We ran HSE06 on an Au substitutional on Cd (AuCd) (site 2 of 3) in HgCd₅O₆ (C2/m) (1/15 substitution) (remark: doubtful: it includes the strain energy of another functional's geometry) and found that its substitution energy is 3.37 eV.

We ran r²SCAN on a (101)-oriented film of Co₂Sr₃O₄Cl₂ (ca. 8 Å thick, outermost cobalt exchanged for manganese) (remark: doubtful) and found that its work function is 3.10 eV.

We ran MGGAC on tantalum pentoxide (Ta₂O₅) (Cmmm) and found that its theoretical widest gap near the Fermi level is 2.820 eV and its theoretical gap between filled and empty levels is 2.820 eV. Experimentally, Ta2O5 (phase not stated) has a band gap of 3.9 eV.

When a neutral Ta vacancy defect (VTa) (site 3 of 3) in CrTa₅ (Cmmm) (supercell of 24 atoms) is calculated with r²SCAN, the mean outward shift of the defect site's first shell of neighbours is -0.027 Å and the largest shift of a host atom is 0.127 Å.

We ran r²SCAN on ordered Cs₀.₅Rb₀.₅Na₂Ag₃P₂ (P2/m) and found that its theoretical band gap is 0.82 eV.

We ran LDA on the (110) surface of WAl (Fd-3m) (8.8 Å film) (remark: doubtful: it includes the strain energy of another functional's geometry) and found that its surface energy is 2.58 J/m².

When silica (SiO₂) (Cc) is calculated with HISS, the theoretical widest gap near the Fermi level is 8.392 eV and the theoretical gap between filled and empty levels is 8.392 eV. As measured, SiO2 (phase not stated) has a band gap of 8.8 eV (approximate value).

We ran PBEsol on Nb2PtRh5 (Fmm2) (close pair) and found that its interaction energy of the pair (negative for attraction) is 0.093 eV.